DFT results

With PBEsol, we obtain for the band of the rock of CH3 bonded to N (mixed with the rock of CH3 bonded to C; the lower in wavenumber of 2 such; 2 modes per cell) at the reacting site after the step Si-H* + Hf(NEtMe)4 → Si-NEtMe* + HfH(NEtMe)3 on H-passivated Si(100)-2×1 surface made up of H–Si–Si–H dimers (1.2 nm² per periodic cell) (remark: not checked against measurements; the product may have lower forms) an absolute IR intensity A per cell (E-field perpendicular to the surface) of 1.5 km/mol.